CsGe [P-43n], (211) surface / r2SCAN / surface energy: 0.3 J/m²
Ba3Bi2O [Cmcm], (130) slab / r²SCAN+rVV10 / surface energy: 0.5 J/m²
CaHfO3 (calcium hafnate) [R-3], (10-14) slab / r2SCAN / surface energy: 1.1 J/m²
ScZnAsS [R3m], (11-20) slab / r²SCAN+rVV10 / surface energy: 0.9 J/m²